First-principles data

## La6As2S in C2/m, #12
AM05 results
remark: doubtful: it includes the strain energy of another functional's geometry
formation energy: -1.08 eV per atom

## Al2AsSb in Pmm2, #25
DFT (LDA) results
calculated largest E_g near the Fermi energy: 0.538 eV
calculated highest occupied to lowest unoccupied eigenvalue gap: 0.538 eV

## Y2Pd2In(100) in P4/mbm, #127, thickness t = 11.5 Å
HISS results
calculated band gap E_g: 0.00 eV

## Ga8Sn(101) in I4/mmm, #139, thickness t = 8.0 Å
DFT (LDA) results
remark: doubtful
electronic density of states near the Fermi level (within about 0.2 eV): 0.440 states/eV per atom

## Rh3Al in I4/mmm, #139, germanium substituting for aluminum (GeAl), 1 in every 8 substituted
MACE-MPA-0 (machine-learned potential) results
substitution energy E_sub: 0.89 eV

## Li2MnF5 in C2/c
DD-r²SCANH results
calculated largest E_g near the Fermi energy: 7.646 eV
calculated highest occupied to lowest unoccupied eigenvalue gap: 7.646 eV
largest on-site spin moment: 3.809 μ_B

## Bi2SO6 in C2/c, #15
DFT-r2SCAN results
atomic volume: 13.1 Å³ per atom

## H2P2ZrO6, sheet
DFT-HSE06 results
E_vac − E_VBM: 7.71 eV